Q: What does r²SCAN give for Hg4InBr [P-1]?
A: The optical absorption per unit volume of a small spherical particle in water between 400 and 700 nm is 14 μm²/μm³ and the optical absorption per unit volume of a small spherical particle in water between 700 and 1350 nm is 3.4 μm²/μm³.

Task: estimate the r²SCAN result for Pd2ZnBi [P4/mmm].
Answer: optical absorption per unit volume of a small spherical particle in water between 400 and 700 nm 16 μm²/μm³ and optical absorption per unit volume of a small spherical particle in water between 700 and 1350 nm 4.1 μm²/μm³

Task: estimate the r²SCAN result for BaPd3Si [Imma].
Answer: optical absorption per unit volume of a small spherical particle in water between 400 and 700 nm 18 μm²/μm³ and optical absorption per unit volume of a small spherical particle in water between 700 and 1350 nm 7.1 μm²/μm³

Q: What does r²SCAN give for RhPd5 [Cmmm]?
A: The optical absorption per unit volume of a small spherical particle in water between 400 and 700 nm is 13 μm²/μm³ and the optical absorption per unit volume of a small spherical particle in water between 700 and 1350 nm is 2.7 μm²/μm³.